First-principles data

Crystal & System & Theory & Remark & Result \\
\hline
clean (111) surface of iridium & reaction HfCl4 → HfCl3* + Cl*, simulation cell cross-section 1.02 nm² & rev-vdW-DF2//r²SCAN+rVV10 & r2SCAN+rVV10 missed its lab check on barriers & activation barrier (from the adsorbed state) 0.43 eV; transition-state energy (relative to the separated reactants) -1.31 eV \\
amorphous Al₂O₃ film surface with an areal OH density of 7.2/nm² & reaction C4H11OSi* + H* → C4H12OSi at a full inhibitor layer of butylsilane (bound by SiH3(nBu) + H* → SiC4H11* + H2; 2.7 per nm²), simulation cell cross-section 1.11 nm² & HSE06-D3(BJ)//r²SCAN+rVV10 & r2SCAN+rVV10 missed its lab check on layers' densities and losses; one patch of a glass that a learned potential made; the reference surface relaxed to a lower form; the slab has a lower form & activation barrier 0.49 eV; reaction energy (to the adsorbed products) 0.38 eV; reaction energy (to the separated products) 1.87 eV; desorption energy of the gaseous product 1.48 eV \\
Si0.5Ge0.5(100)-(2×1), with one Cl on each dimer atom & etch step (*Si)SiCl3 → *SiCl + SiCl2(g) (SiCl2 leaving; once the site has reacted with 2 HCl), 1.22 nm² cell & ωB97M-V//r²SCAN+rVV10 & r2SCAN+rVV10 missed its lab check on barriers; includes the strain of a crowded layer; one random arrangement of the alloy & activation barrier 1.76 eV; reverse barrier (from the adsorbed products) 0.67 eV \\
Ge(001)-(2×1) with all other surface sites capped by H & reaction SnH3* → SnH* + H2(g) (elimination from an adsorbed fragment; the group's H leaves with one of its own H atoms) at the two atoms of one dimer (Ge-SnH3 and Ge-H), periodic surface cell, 2.56 nm² & rev-vdW-DF2//r²SCAN+rVV10 & not checked against measurements; a higher saddle may lie on the way; a lower path may exist; the surface rearranged as it relaxed & activation barrier 1.21 eV; reverse barrier (from the adsorbed products) 0.94 eV \\
hydroxylated monoclinic ZrO2(-111), with 4.5 bridging OH per nm² & reaction O-H* + ZrCp(NMe2)3 → O-Zr(NMe2)3* + CpH (first ligand exchange), 1.33 nm² cell & r²SCAN+rVV10 & this method missed its lab check on barriers; a higher saddle may lie on the way; the saddle covers only a later part of the step & activation barrier (from the start of the path) 0.26 eV; transition-state energy (relative to the separated reactants) -2.26 eV; reverse barrier (from the adsorbed products) 0.69 eV; overall barrier (largest rise from any state to a later one, desorption included) 0.69 eV \\
(111) surface of silicon with one F atop every top-layer Si atom & etch step (*Si)SiF3 → *SiF + SiF2(g) (SiF2 leaving; once the site has reacted with 2 F2), 1.15 nm^2 surface supercell & RPBE//r²SCAN+rVV10 & r2SCAN+rVV10 missed its lab check on barriers; an adsorbed atom starts beneath the surface; the saddle may be that of another motion & activation barrier 1.54 eV; reverse barrier (from the adsorbed products) 0.39 eV; overall barrier (largest rise from any state to a later one, desorption included) 1.68 eV \\
methyl-terminated amorphous SiO₂ (model SiOCH, 2.8 Si-CH₃ nm⁻² and 1.4 OH nm⁻²) with MoO₂Br₂ chemisorbed via O-H* + MoO₂Br₂ → O-MoO₂Br* + HBr & reaction MoO2Br* + H2 → MoHO2* + HBr, simulation cell cross-section 1.45 nm² & HSE06-D3(BJ)//r²SCAN+rVV10 & not checked against measurements; one patch of a glass that a learned potential made; the slab may have a lower form & activation barrier (from the adsorbed state) 1.50 eV; transition-state energy (relative to the separated reactants) 1.42 eV; reaction energy (from the separated reactants to the adsorbed products) 1.05 eV; reaction energy (from the separated reactants to the separated products) 1.47 eV; desorption energy of the gaseous product 0.42 eV \\
amorphous Si₃N₄ with 4.3 NH₂ and 4.3 NH per 100 Å² of surface & reaction Ru(PhEt)(Et-chd) → Ru(PhEt)* + Et-chd (Ru(PhEt)(Et-chd) = (1-ethyl-1,4-cyclohexadiene)(ethylbenzene)ruthenium), simulation cell cross-section 1.16 nm² & r²SCAN+rVV10 & this method missed its lab check on barriers; a lower path may exist; an approximate top, which may be no true saddle; crowded by its periodic images; its edge-sharing tetrahedra may be unusually reactive; one patch of a glass that a learned potential made; the slab has a lower form & activation barrier (from the adsorbed state) 2.09 eV \\
clean (110) surface of tungsten & reaction Mo(PhEt)2 → C16H19Mo* + H* (by C-H scission; Mo(PhEt)2 = bis(ethylbenzene)molybdenum) at a full inhibitor layer of pyridine (bound by pyridine → C5H4N* + ½ H2; 4.7 per nm²), less one molecule per cell,, simulation cell cross-section 1.48 nm² & r²SCAN+rVV10 & not checked against measurements; a spectator ligand has slipped on or left its metal; other bonds change too; the inhibitors move aside, over an unknown barrier & activation barrier (from the adsorbed state) 1.21 eV \\
bare Ru(0001) & reaction SiCl4 → SiCl3* + Cl* (dissociative adsorption), 1.01 nm² cell & r²SCAN+rVV10 & this method missed its lab check on barriers & activation barrier (from the adsorbed state) 0.24 eV; transition-state energy (relative to the separated reactants) -0.57 eV; overall barrier (largest rise from any state to a later one) 0.24 eV \\
bare TiN(100) & reaction Mo(PhEt)2 → Mo(PhEt)* + PhEt* (Mo(PhEt)2 = bis(ethylbenzene)molybdenum) at a full inhibitor layer of bis(dimethylamino)dimethylsilane (bound by SiMe2(NMe2)2 → SiC4H12N* + C2H6N*; 1.1 per nm²), 1.78 nm² cell & rev-vdW-DF2//r²SCAN+rVV10 & not checked against measurements; from a constrained structure, not a true saddle & activation barrier (from the adsorbed state) 4.69 eV \\
amorphous HfO₂ film surface with an areal OH density of 6.7/nm² & reaction ZrCl4 → ZrCl3* + Cl*, simulation cell cross-section 1.19 nm² & ωB97M-V//r²SCAN+rVV10 & r2SCAN+rVV10 missed its lab check on barriers; includes a surface proton's move; one patch of a glass that a learned potential made & activation barrier (from the adsorbed state) 0.92 eV \\
amorphous MoO₃ slab with a surface OH density of 4.1 per nm², modeling the native oxide on molybdenum & reaction O-H* + MoCl5 → O-MoCl4* + HCl (with that O pulled off the surface), simulation cell cross-section 1.46 nm² & optB88-vdW//r²SCAN+rVV10 & r2SCAN+rVV10 missed its lab check on barriers; from a constrained structure, not a true saddle; one patch of a glass that a learned potential made & activation barrier (from the adsorbed state) 0.76 eV; transition-state energy (relative to the separated reactants) -0.44 eV \\
Mo(110) with 0.9×10¹⁴ F/cm² on its terrace & etch step *MoF2 + *F → MoF3(g) (the Mo is an adatom, and takes F from the terrace), 1.12 nm^2 surface supercell & rev-vdW-DF2//r²SCAN+rVV10 & not checked against measurements & activation barrier 0.80 eV \\
hydrogenated a-Si containing 10 atomic percent hydrogen (represented by H₁₂Si₁₀₈) & reaction Si-Si + H2O → Si-OH + H-Si of one molecule with one Si-Si bond, at one representative 2.35 Å bond, attacked Si coordinated to 4 Si, leaving Si coordinated to 4 Si at 98°, 100° and 102° to that bond & PBE0-D3(BJ) on r²SCAN+rVV10 geometries & barely checked against measurements; a learned potential made the glass; other bonds change too; probably about 0.2 eV too low, to judge by coupled cluster on molecules; the highest of 3 saddles & activation barrier (from the molecule's lowest state beside the bond) 1.07 eV \\
H-covered Ge(001)-2×1 doped with a single B atom at the first atom's dimer-partner site & reaction H* + H* → H2(g) (recombinative desorption) at neighbouring atoms of two dimers in one row (Ge-H and Ge-H), H-free B, 2.56 nm² cell & r²SCAN+rVV10 & this method missed its lab check on barriers & activation barrier 1.60 eV; reverse barrier (from the adsorbed products) 0.16 eV \\
sixfold-coordinated site on the α-AlF₃ (01-12) surface & ligand transfer F* + Hhfac → hfac* + HF, which hands hfac to a top Al atom (originally bonded to 6 F), 1.92 nm^2 surface supercell & rev-vdW-DF2//r²SCAN+rVV10 & r2SCAN+rVV10 missed its lab check on barriers & activation barrier (from the adsorbed state) 1.47 eV; transition-state energy (relative to the separated reactants) -0.04 eV; reverse barrier (from the adsorbed products) 1.67 eV \\
bare NiAl(110) & etch step HCl(g) → Cl (on 1 Al and 2 Ni) + H (on 1 Al and 1 Ni) (HCl breaking its H-Cl bond), 0.92 nm² cell & RPBE//r²SCAN+rVV10 & not checked against measurements & activation barrier (from the adsorbed state) 0.29 eV; transition-state energy (relative to the separated reactants) 0.29 eV; reverse barrier 0.81 eV \\